Relaxed structures from a DFT study of the P vacancy at the P core of the 90° Shockley partial in InP (F-43m)

They can include metastable forms and reference structures, such as a clean host or a free molecule. Learned potentials proposed many of the starting structures, and made any amorphous part.

The defect in the dipole's cell (In288P287, charge -2, net moment 1 μB), relaxed in r2SCAN:
575
Lattice="20.4103 -20.5032 0.021 22.9027 20.5032 -0.0398 0 0 16.707" pbc="T T T"
P 21.221 -17.521 0.029
In 23.615 -16.659 0.023
P 16.28 -14.094 0.031
P 23.514 -14.098 0.011
In 18.695 -13.24 0.022
P 11.417 -10.688 0.034
P 18.673 -10.676 0.012
In 13.838 -9.811 0.01
In 21.087 -9.821 0.004
In 8.949 -6.377 0.027
P 8.85 -3.819 0.026
In 3.959 -2.984 0.023
In 33.051 -2.613 0.042
P 39.657 -0.436 0.006
In 1.108 0.424 0.027
In 8.188 0.405 0.043
P 36.884 2.952 0.038
In 39.285 3.845 0.004
In 17.378 3.917 -0.014
P 31.9 6.308 0.039
P 24.604 6.416 -0.012
P 17.438 6.461 -0.007
In 27.033 7.249 -0.001
In 34.313 7.221 0.012
In 19.831 7.297 -0.015
P 19.835 9.847 -0.005
P 27.055 9.815 -0.003
In 15.027 10.682 0.014
In 22.233 10.701 -0.011
In 29.48 10.661 0.016
P 29.441 13.23 -0.003
P 22.175 13.257 -0.009
In 17.353 14.1 0.014
In 24.581 14.104 -0.011
P 24.45 16.66 -0.018
In 19.59 17.521 0.003
P 37.632 -3.859 0.064
P 3.536 -0.444 0.084
In 37.204 0.389 0.057
In 31.917 3.708 0.094
P 14.974 13.229 0.058
In 14.546 0.602 0.193
In 12.058 0.6 1.464
P 12.751 -3.723 1.933
In 12.669 -6.304 2.037
P 27.25 -3.857 2.048
In 29.651 -2.999 2.032
P 30.327 -0.524 1.973
P 22.975 -0.424 2.045
In 25.438 0.43 1.974
P 11.429 3.045 2.013
P 25.727 2.984 2.049
In 6.759 3.901 2.038
In 13.789 3.954 2.04
In 9.071 7.3 2.022
P 17.626 -17.504 2.126
In 20.031 -16.65 2.119
P 19.916 -14.092 2.106
P 27.09 -14.053 2.066
In 15.038 -13.261 2.122
In 22.32 -13.239 2.098
P 15.041 -10.679 2.107
P 22.288 -10.68 2.088
P 29.456 -10.66 2.061
In 10.216 -9.781 2.127
In 17.465 -9.818 2.103
In 24.688 -9.814 2.082
In 31.863 -9.848 2.066
P 17.518 -7.25 2.102
P 24.726 -7.26 2.073
P 31.839 -7.311 2.058
P 10.23 -7.189 2.113
In 19.945 -6.397 2.089
In 27.13 -6.408 2.062
In 34.165 -6.31 2.117
P 5.221 -3.824 2.122
P 20.103 -3.836 2.089
In 22.533 -2.961 2.065
In 15.278 -2.926 2.056
In 36.433 -2.911 2.137
P 15.908 -0.438 2.112
P 35.886 -0.422 2.091
In 4.785 0.43 2.147
In 18.281 0.434 2.096
In 40.846 0.444 2.076
P 4.397 2.978 2.085
P 18.508 2.993 2.072
In 35.573 3.723 2.123
In 28.198 3.793 2.056
In 20.904 3.861 2.071
P 35.528 6.327 2.096
P 21.005 6.42 2.074
P 28.257 6.37 2.076
P 13.841 6.488 2.069
In 30.703 7.192 2.134
In 16.24 7.295 2.079
In 23.41 7.281 2.076
P 16.234 9.841 2.091
P 23.435 9.841 2.079
P 30.713 9.787 2.102
In 18.626 10.691 2.081
In 25.849 10.692 2.083
P 18.569 13.239 2.087
P 25.809 13.255 2.081
In 20.957 14.101 2.081
In 28.227 14.117 2.087
P 20.825 16.653 2.075
In 23.212 17.513 2.069
P 22.848 20.06 2.072
P 34.04 -3.739 2.18
In 7.643 -2.919 2.152
P 33.138 2.775 2.179
P 7.241 -0.378 2.261
In 32.979 0.133 2.555
P 12.32 -0.418 3.855
In 28.985 0.375 3.951
P 30.641 -4.037 4.13
P 23.701 -3.838 4.149
In 26.115 -2.975 4.13
In 11.642 -2.885 4.092
P 26.539 -0.441 4.093
In 37.225 0.437 4.061
P 14.925 2.98 4.111
P 7.879 3.108 4.148
In 10.269 3.948 4.111
In 24.52 3.851 4.136
P 10.261 6.491 4.112
P 12.637 9.854 4.149
P 21.231 -17.518 4.207
In 23.629 -16.661 4.199
P 16.295 -14.086 4.204
P 23.511 -14.105 4.186
In 18.708 -13.236 4.195
In 25.905 -13.246 4.172
P 11.421 -10.689 4.21
P 18.684 -10.676 4.186
P 25.858 -10.694 4.168
In 28.255 -9.858 4.155
In 13.831 -9.772 4.185
In 21.096 -9.822 4.177
P 21.145 -7.263 4.17
P 28.25 -7.32 4.156
P 13.858 -7.184 4.16
In 30.659 -6.549 4.159
In 16.308 -6.362 4.185
In 23.552 -6.393 4.159
In 9.028 -6.247 4.203
P 37.667 -3.857 4.174
P 16.43 -3.797 4.188
P 9.064 -3.637 4.21
In 3.934 -2.995 4.201
In 18.899 -2.957 4.168
P 3.543 -0.45 4.192
P 19.366 -0.425 4.222
P 39.677 -0.42 4.16
In 1.135 0.432 4.18
In 14.717 0.406 4.188
In 21.802 0.44 4.154
P 29.399 2.917 4.157
P 22.094 2.993 4.151
P 36.89 2.989 4.205
In 17.312 3.847 4.15
In 39.302 3.855 4.174
P 31.909 6.267 4.227
P 17.405 6.407 4.161
P 24.621 6.417 4.154
In 34.313 7.219 4.181
In 12.655 7.315 4.153
In 19.803 7.265 4.16
In 27.048 7.265 4.156
P 19.821 9.82 4.164
P 27.083 9.839 4.165
In 15.025 10.711 4.157
In 22.219 10.684 4.167
In 29.51 10.711 4.177
P 22.166 13.24 4.166
P 14.972 13.262 4.155
P 29.509 13.298 4.168
In 17.363 14.1 4.165
In 24.57 14.092 4.167
P 24.433 16.647 4.16
In 19.619 17.536 4.155
In 31.922 3.642 4.266
In 32.926 -3.035 4.399
In 8.359 0.588 4.391
P 32.254 -0.611 5.156
In 10.847 0.591 5.655
P 30.169 -0.623 5.985
P 29.45 -10.675 6.247
In 27.109 -6.442 6.246
P 27.188 -3.894 6.239
P 20.105 -3.842 6.244
In 29.584 -3.109 6.21
In 22.533 -2.97 6.234
P 36.198 -0.466 6.201
P 22.969 -0.434 6.233
In 40.877 0.445 6.235
In 25.391 0.451 6.188
P 11.436 3.041 6.174
P 18.485 2.989 6.242
P 25.709 2.999 6.23
In 20.896 3.848 6.234
In 28.164 3.83 6.212
In 13.825 3.87 6.213
P 13.835 6.427 6.221
P 21 6.41 6.245
P 28.245 6.397 6.249
In 9.068 7.283 6.214
In 16.222 7.286 6.24
In 23.409 7.267 6.241
P 16.22 9.84 6.242
In 18.621 10.675 6.247
P 18.57 13.224 6.242
P 20.826 16.654 6.244
P 22.894 20.073 6.248
P 17.617 -17.507 6.31
In 20.027 -16.657 6.299
P 19.911 -14.097 6.288
P 27.084 -14.065 6.275
In 15.073 -13.224 6.289
In 22.317 -13.247 6.277
P 15.053 -10.654 6.271
P 22.279 -10.688 6.269
In 31.852 -9.856 6.267
In 10.217 -9.779 6.293
In 17.478 -9.812 6.272
In 24.678 -9.825 6.253
P 17.528 -7.251 6.258
P 24.705 -7.273 6.253
P 31.845 -7.322 6.266
P 10.228 -7.188 6.29
In 34.235 -6.489 6.315
In 19.952 -6.398 6.255
In 12.667 -6.303 6.271
P 5.2 -3.856 6.28
P 12.739 -3.716 6.274
In 36.515 -3.014 6.275
In 7.609 -2.928 6.276
In 15.245 -2.908 6.298
P 6.992 -0.438 6.325
In 4.622 0.42 6.318
In 18.123 0.442 6.295
P 4.383 2.98 6.275
In 35.66 3.835 6.309
In 6.757 3.887 6.265
P 35.562 6.402 6.279
In 30.689 7.219 6.28
P 23.431 9.828 6.252
P 30.709 9.806 6.268
In 25.847 10.675 6.253
P 25.799 13.236 6.253
In 20.957 14.1 6.252
In 28.217 14.091 6.252
In 23.216 17.518 6.251
P 34.191 -3.955 6.392
P 15.661 -0.371 6.411
P 33.248 2.913 6.428
In 33.875 0.423 6.816
P 10.576 -0.437 8.032
In 29.075 0.425 8.146
P 26.592 -0.43 8.248
In 25.896 -13.201 8.348
P 25.871 -10.652 8.345
In 28.276 -9.816 8.334
P 28.301 -7.265 8.335
P 13.89 -7.232 8.336
In 23.54 -6.397 8.341
In 30.705 -6.427 8.347
P 30.781 -3.869 8.327
P 16.481 -3.839 8.342
P 23.68 -3.838 8.332
In 18.926 -2.979 8.338
In 26.089 -2.959 8.314
In 11.267 -2.907 8.267
P 19.367 -0.445 8.33
P 39.763 -0.449 8.345
In 21.777 0.445 8.302
In 37.367 0.395 8.264
P 7.936 2.978 8.329
P 22.079 2.996 8.327
P 29.392 2.968 8.3
P 15.004 3.114 8.326
In 10.295 3.894 8.274
In 17.377 3.922 8.332
In 24.505 3.858 8.318
P 10.255 6.441 8.294
P 24.606 6.417 8.336
P 17.433 6.469 8.332
In 12.656 7.256 8.311
In 19.83 7.296 8.335
In 27.034 7.251 8.342
P 12.646 9.794 8.315
P 19.83 9.847 8.34
P 27.055 9.816 8.348
In 22.231 10.696 8.341
P 29.441 13.224 8.349
P 22.172 13.252 8.343
In 17.383 14.041 8.341
In 24.58 14.099 8.343
P 24.451 16.655 8.34
In 19.633 17.497 8.346
P 21.223 -17.522 8.392
In 23.617 -16.66 8.382
P 16.28 -14.092 8.386
P 23.513 -14.099 8.367
In 18.698 -13.24 8.377
P 11.415 -10.676 8.391
P 18.672 -10.677 8.366
In 13.839 -9.805 8.366
In 21.086 -9.823 8.357
P 21.129 -7.262 8.351
In 8.948 -6.377 8.382
In 16.33 -6.395 8.352
P 37.686 -3.919 8.358
P 8.849 -3.819 8.381
In 3.961 -2.989 8.38
P 3.547 -0.448 8.45
In 1.126 0.426 8.41
In 8.185 0.402 8.398
P 36.887 2.935 8.393
In 31.878 3.762 8.444
In 39.294 3.849 8.367
P 31.887 6.345 8.39
In 34.31 7.238 8.367
In 15.038 10.642 8.352
In 29.482 10.654 8.364
P 14.998 13.184 8.39
In 14.55 0.6 8.545
In 33.191 -3.085 8.56
P 33.95 -0.634 9.244
In 12.06 0.596 9.816
P 35.986 -0.63 10.178
P 12.751 -3.723 10.287
P 29.998 -0.497 10.302
In 25.359 0.448 10.327
P 27.083 -14.065 10.421
P 22.28 -10.686 10.443
P 29.444 -10.685 10.417
In 31.856 -9.903 10.42
In 24.68 -9.822 10.436
P 31.838 -7.373 10.415
P 24.712 -7.268 10.426
In 19.934 -6.405 10.441
In 27.114 -6.42 10.416
In 12.668 -6.305 10.393
P 27.215 -3.865 10.397
P 20.084 -3.843 10.441
In 22.508 -2.966 10.415
In 29.617 -3.04 10.405
In 15.279 -2.926 10.411
P 22.921 -0.426 10.4
In 18.286 0.436 10.448
P 4.396 2.972 10.443
P 11.429 3.04 10.365
P 18.508 2.996 10.421
P 25.71 2.993 10.403
In 28.175 3.815 10.412
In 6.758 3.892 10.393
In 13.79 3.948 10.393
In 20.905 3.861 10.423
P 35.503 6.301 10.448
P 21.002 6.421 10.427
P 28.245 6.384 10.434
P 13.841 6.481 10.421
In 9.065 7.279 10.376
In 16.243 7.28 10.43
In 23.41 7.277 10.429
P 16.236 9.824 10.446
P 23.431 9.839 10.434
In 18.628 10.675 10.437
In 25.847 10.687 10.438
P 18.573 13.225 10.445
P 25.806 13.251 10.437
In 20.96 14.09 10.438
In 28.226 14.111 10.441
P 20.828 16.645 10.44
In 23.216 17.508 10.43
P 22.836 20.055 10.443
P 17.62 -17.512 10.491
In 20.028 -16.655 10.481
P 19.908 -14.098 10.465
In 15.02 -13.28 10.474
In 22.314 -13.245 10.454
P 15.03 -10.695 10.461
In 10.214 -9.782 10.487
In 17.455 -9.83 10.457
P 17.508 -7.261 10.455
P 10.229 -7.19 10.469
In 34.221 -6.549 10.532
P 5.22 -3.829 10.48
In 36.506 -3.143 10.468
In 7.642 -2.923 10.509
P 15.912 -0.438 10.465
In 4.787 0.424 10.514
In 40.831 0.439 10.469
In 35.536 3.694 10.467
In 30.69 7.198 10.499
P 30.709 9.791 10.461
P 7.242 -0.382 10.62
P 33.022 2.877 10.595
P 34.157 -4.023 10.68
In 32.313 0.405 10.903
P 12.324 -0.42 12.209
In 11.644 -2.886 12.447
In 28.806 0.415 12.353
P 23.504 -14.111 12.541
In 25.898 -13.256 12.526
P 18.667 -10.696 12.54
P 25.846 -10.705 12.521
In 28.244 -9.877 12.509
In 13.825 -9.785 12.542
In 21.08 -9.836 12.532
P 21.128 -7.276 12.523
P 28.233 -7.341 12.505
P 13.854 -7.195 12.514
In 30.647 -6.604 12.505
In 16.303 -6.37 12.54
In 23.534 -6.404 12.512
P 30.619 -4.094 12.468
P 16.426 -3.803 12.543
P 23.667 -3.849 12.499
In 18.894 -2.961 12.527
In 26.074 -2.987 12.479
P 26.419 -0.442 12.458
P 39.528 -0.44 12.48
In 14.721 0.405 12.543
In 21.793 0.44 12.528
In 37.016 0.394 12.479
P 29.35 2.928 12.525
P 14.926 2.979 12.467
P 22.089 2.993 12.509
P 7.88 3.101 12.503
In 17.315 3.844 12.506
In 39.261 3.818 12.527
In 10.269 3.938 12.466
In 24.514 3.852 12.501
P 17.405 6.405 12.521
P 24.617 6.417 12.513
P 10.258 6.48 12.467
In 34.301 7.197 12.549
In 12.654 7.294 12.51
In 19.802 7.265 12.518
In 27.044 7.265 12.524
P 12.638 9.829 12.509
P 19.816 9.822 12.529
P 27.08 9.838 12.523
In 15.043 10.634 12.546
In 22.217 10.682 12.524
In 29.506 10.712 12.537
P 22.162 13.239 12.53
P 29.508 13.298 12.524
In 17.378 14.059 12.542
In 24.567 14.09 12.524
P 24.428 16.646 12.524
In 19.616 17.528 12.518
P 21.23 -17.524 12.564
In 23.627 -16.666 12.554
P 16.263 -14.12 12.558
In 18.682 -13.259 12.551
P 11.416 -10.708 12.565
In 9.028 -6.248 12.559
P 37.683 -3.896 12.58
P 9.065 -3.639 12.565
In 3.931 -2.998 12.559
P 3.531 -0.454 12.554
P 19.359 -0.427 12.583
In 1.118 0.424 12.552
P 36.826 2.946 12.551
P 31.883 6.281 12.612
P 15.01 13.168 12.592
In 32.915 -3.146 12.745
In 8.364 0.583 12.747
In 31.87 3.672 12.742
P 32.208 -0.664 13.296
In 10.851 0.589 14.01
P 30.169 -0.663 14.217
In 29.558 -3.148 14.541
P 11.437 3.039 14.53
In 20.012 -16.669 14.646
P 19.899 -14.109 14.639
P 27.083 -14.067 14.628
In 15.035 -13.27 14.647
In 22.306 -13.255 14.63
P 15.037 -10.689 14.624
P 22.271 -10.696 14.622
P 29.447 -10.679 14.6
In 31.851 -9.866 14.621
In 10.217 -9.785 14.649
In 17.462 -9.831 14.626
In 24.67 -9.832 14.607
P 17.52 -7.266 14.613
P 24.694 -7.28 14.603
P 31.835 -7.334 14.619
P 10.229 -7.193 14.643
In 27.097 -6.45 14.595
In 19.945 -6.407 14.612
In 12.667 -6.306 14.625
P 5.201 -3.855 14.634
P 27.159 -3.902 14.575
P 20.101 -3.849 14.601
P 12.739 -3.719 14.628
In 22.529 -2.975 14.6
In 7.611 -2.928 14.63
P 36.058 -0.501 14.646
P 22.966 -0.438 14.608
In 25.388 0.448 14.605
In 40.76 0.421 14.585
P 4.386 2.979 14.628
P 18.485 2.987 14.6
P 25.697 2.996 14.6
In 20.894 3.847 14.594
In 28.15 3.821 14.606
In 6.758 3.886 14.618
In 13.826 3.867 14.571
P 35.527 6.319 14.632
P 13.836 6.424 14.583
P 20.998 6.409 14.603
P 28.241 6.39 14.617
In 9.067 7.28 14.568
In 16.227 7.27 14.612
In 23.407 7.266 14.601
P 16.23 9.819 14.639
P 23.431 9.827 14.608
P 30.704 9.812 14.631
In 18.621 10.682 14.619
In 25.846 10.675 14.611
P 18.565 13.234 14.639
P 25.799 13.236 14.608
In 20.951 14.108 14.615
In 28.216 14.092 14.606
P 20.81 16.665 14.617
In 23.2 17.525 14.61
P 22.817 20.073 14.592
P 17.598 -17.52 14.652
In 34.212 -6.472 14.685
In 36.474 -3.027 14.655
In 15.245 -2.91 14.654
P 6.995 -0.438 14.679
In 4.625 0.419 14.669
In 18.122 0.44 14.657
In 35.556 3.721 14.686
In 30.681 7.228 14.668
P 34.14 -3.942 14.792
P 15.66 -0.372 14.769
P 33.185 2.679 14.819
In 33.596 0.004 15.338
P 10.578 -0.437 16.386
P 30.779 -3.846 16.642
In 11.267 -2.907 16.62
P 26.703 -0.441 16.601
In 29.255 0.366 16.561
In 10.297 3.901 16.629
P 10.257 6.448 16.649
In 25.896 -13.198 16.7
P 25.874 -10.649 16.696
In 28.278 -9.805 16.684
P 21.134 -7.26 16.705
P 28.302 -7.255 16.68
P 13.891 -7.237 16.688
In 16.33 -6.397 16.705
In 23.546 -6.394 16.697
In 30.702 -6.394 16.687
P 16.483 -3.841 16.697
P 23.699 -3.835 16.688
In 18.93 -2.981 16.697
In 26.115 -2.957 16.676
P 19.371 -0.446 16.691
In 21.783 0.442 16.676
P 29.421 2.934 16.659
P 7.938 2.982 16.684
P 22.077 2.993 16.686
P 15.005 3.115 16.683
In 24.501 3.858 16.687
In 12.657 7.268 16.669
P 12.644 9.809 16.676
